According to r2SCAN+rVV10, P4/nmm LiOH(001) on I4/mmm Sr4P2O(001) has a work of separation (WoS) of 0.898 J/m2, a minimum distance across the interface d_min of 2.27 angstrom and an interface dipole potential of -1.54 eV.
At the r2SCAN+rVV10 level, cubic SnTe(100)/tetragonal SnO2(100) shows a work of separation (WoS) of 0.622 J/m2, a minimum distance across the interface d_min of 2.13 angstrom and an interface dipole potential of -1.53 eV.
According to r2SCAN+rVV10, Fm-3m PbS(110) on Pca21 ZrO2(110) has a work of separation (WoS) of 0.888 J/m2, a minimum distance across the interface d_min of 2.32 angstrom and an interface dipole potential of 0.500 eV.
At the r2SCAN+rVV10 level, orthorhombic Sr2SnS4(100)/cubic TiNiSn(110) shows a work of separation (WoS) of 1.79 J/m2, a minimum distance across the interface d_min of 2.17 angstrom and an interface dipole potential of -1.42 eV.
At the r2SCAN+rVV10 level, orthorhombic Ir3Si4(100)/orthorhombic NbB(111) shows a work of separation (WoS) of 4.23 J/m2, a minimum distance across the interface d_min of 2.00 angstrom and a Φ(Ir3Si4) − Φ(NbB) of 0.634 eV.
According to r2SCAN+rVV10, Cu(111) on top of YOF(0001) (remark: this method failed a lab check: a work of adhesion's change between two substrates) has an interfacial cleavage energy of 0.480 J/m2, a work of adhesion (capped at twice the metal surface energy) of 0.483 J/m2 and a θc of 138 deg.
At the r2SCAN+rVV10 level, cubic La2Hf2O7(110)/rhombohedral Sb2Te3(0001) shows a work of separation (WoS) of 0.269 J/m2, a minimum distance across the interface d_min of 3.18 angstrom and an interface dipole potential of -0.0142 eV.
At the r2SCAN+rVV10 level, tetragonal SnO(001)/tetragonal ZnGa2S4(100) shows a work of separation (WoS) of 0.209 J/m2, a minimum distance across the interface d_min of 3.56 angstrom and an interface dipole potential of -0.121 eV.
At the r2SCAN+rVV10 level, orthorhombic Ti9Se2(010)/orthorhombic HfSi2(021) shows a work of separation (WoS) of 2.12 J/m2, a minimum distance across the interface d_min of 2.42 angstrom and a Φ(Ti9Se2) − Φ(HfSi2) of -0.831 eV.
At the r2SCAN+rVV10 level, I41/amd Sn(100) on Cmcm ScSi(010) shows a work of separation (WoS) of 1.73 J/m2, a minimum distance across the interface d_min of 2.98 angstrom and a Φ(Sn) − Φ(ScSi) of 1.42 eV.
According to r2SCAN+rVV10, fcc Ni(100)/cubic TiC(100) has a work of separation (WoS) of 3.50 J/m2, a minimum distance across the interface d_min of 1.99 angstrom and a Φ(Ni) − Φ(TiC) of 0.541 eV.
According to r2SCAN+rVV10, tetragonal NbO2(100)/orthorhombic MgB7(011) has a work of separation (WoS) of 2.30 J/m2, a minimum distance across the interface d_min of 1.41 angstrom and an interface dipole potential of -0.694 eV.
At the r2SCAN+rVV10 level, hexagonal WSe2(0001)/fluorite-type UN2(111) shows a work of separation (WoS) of 0.430 J/m2, a minimum distance across the interface d_min of 3.12 angstrom and an interface dipole potential of -0.200 eV.
At the r2SCAN+rVV10 level, rhombohedral Ba3Nb2O8(0001)/rhombohedral Ba3As2O8(0001) shows a work of separation (WoS) of 1.49 J/m2, a minimum distance across the interface d_min of 2.76 angstrom and an interface dipole potential of -0.341 eV.
According to r2SCAN+rVV10, Fm-3m Pt(111) on Fm-3m Na2Se(111) (remark: this method failed a lab check: work of separation) has a work of separation (WoS) of 0.786 J/m2.
At the r2SCAN+rVV10 level, rhombohedral RbLuS2(10-11)/tetragonal SnO2(100) shows a work of separation (WoS) of 0.660 J/m2, a minimum distance across the interface d_min of 2.24 angstrom and an interface dipole potential of -2.17 eV.